First-principles data

At the PBE+U level, BaCr2V2O8 in P1 shows a ΔH_f of -2.55 eV/atom. According to PET-OMat-S (machine-learned potential), AlCoNiPt in Pmm2 has a ΔH_f of -0.35 eV/atom. According to PET-MAD-S 1.6 (machine-learned potential), ordered GeSe₀.₅Te₀.₅ in R3̄m has a ΔH_f of -0.06 eV/atom. At the PET-OMat-S (machine-learned potential) level, Co₃FeGeNi₃ in P4mm shows a ΔH_f of -0.10 eV/atom. At the PET-MAD-S 1.6+D3(BJ) (machine-learned potential) level, ZnSiN₂ (zinc silicon nitride) in R3m shows a ΔH_f of -0.74 eV/atom. According to PBE, GeInNi₄ in P6̄m2 has a ΔH_f of -0.12 eV/atom. According to MACE-MPA-0 (machine-learned potential), LiAlS2 in P3m1 has a ΔH_f of -1.14 eV/atom. According to PBE, TaTiMo2 in P2/m has a ΔH_f of -0.08 eV/atom. According to r2SCAN, Cu₃SSe₂ in P4/nmm (remark: doubtful: it includes the strain energy of another functional's geometry) has a ΔH_f of -0.12 eV/atom. According to PBE, Ge₂SbScSe₅ in P3m1 (remark: doubtful: it includes the strain energy of another functional's geometry) has a ΔH_f of -0.63 eV/atom. At the LDA level, Cu₂TiV in Pmm2 (remark: doubtful: it includes the strain energy of another functional's geometry) shows a ΔH_f of 0.16 eV/atom. At the LDA level, K4LiGaF8 in C2/m (remark: doubtful: it includes the strain energy of another functional's geometry) shows a ΔH_f of -3.00 eV/atom. At the RPBE level, WC-type hafnium(III) nitride shows a ΔH_f of -1.36 eV/atom. Experiment gives HfN (NaCl type, Fm-3m) a formation enthalpy of -369.4 kJ/mol. According to LDA, InY3Al2N6 in P3m1 (remark: doubtful: it includes the strain energy of another functional's geometry) has a ΔH_f of -1.28 eV/atom. At the PBE level, ordered Hf₀.₅Zr₀.₅NiSi₂ in Pm shows a ΔH_f of -0.60 eV/atom. According to PBE, AlO₄RbSi in P6₃ has a ΔH_f of -2.79 eV/atom.